Formula & Space group & Method & E$_{hull}$ [meV atom⁻¹] & Atomisation energy per atom [eV per atom] & Crystal density [g/cm3] & Formation energy with SOC [eV per atom] & experiment \\
\hline
Sb2XeF12 & P21 & r²SCAN+rVV10 & 1 & 3.19 & 4.07 & -2.110 & density = 3.69 g/cm³ (monoclinic) \\